* BN (F-43m), Sn on B's site, charge +1, no free-carrier scattering, 1e20 defects/cm³, 300 K, relaxation-time approximation: r2SCAN + T-matrix and Boltzmann transport (remark: this method missed its lab check on dopants that give free carriers; the defect's scattering is probably a little low) phonon frequency (below which 50% of the heat is carried) 12 THz, phonon mean free path (below which 50% of the heat is carried) 82 nm
* zinc blende InAs, iron at the indium position ($\mathrm{Fe_{In}}$), RTA at 300 K, 1×10^20 uncharged defects per cm³, each with 5 unpaired electrons: r2SCAN + T-matrix and Boltzmann transport (remark: this method missed its lab check; leaves out scattering by the defect's spin or reorientation; the host's gap nearly or wholly closes in this functional) phonon frequency (below which 50% of the heat is carried) 1.0 THz, phonon mean free path (below which 50% of the heat is carried) 380 nm